First-principles data

Task: estimate the r2SCAN+rVV10 result for a surface Hf atom (bonded to 6 O, and to N of the adsorbate; 1.3 Å below the adsorbate-free surface's top heavy atom) beside intact adsorbed NMe3 on bare m-HfO2(-111) surface (θ = 0.76 nm⁻²).
Answer: length of the shortest hafnium–oxygen bond 2.06 Å, longest Hf–O bond length 2.22 Å and distance from surface Hf to the bonded N atom of the adsorbate 2.49 Å